Within r2SCAN+rVV10, the (210) surface of Mg1 Sr1 in Pm-3m is found to have a surface energy per unit area of 0.67 J/m^2.
Rh2 S6 Ta9 in P-62m was studied in r2SCAN, where its net spin moment equals 0.00 μB per atom.
Within r2SCAN+rVV10, Ni1 Sb2 U1 in P4/nmm is found to have a largest atomic magnetic moment of 2.35 μB, a magnetization of 0.00 T, an absolute spin polarisation at the Fermi level of 0.00 % and a ferromagnetic stabilization energy relative to the lowest competing magnetic order of -43 meV per magnetic atom.
The (001) surface of S3 Sn1 Sr1 in Pnma was studied in r2SCAN+rVV10, where its semi-local DFT electron affinity (EA) equals 5.86 eV and its IE (semilocal DFT) equals 6.94 eV.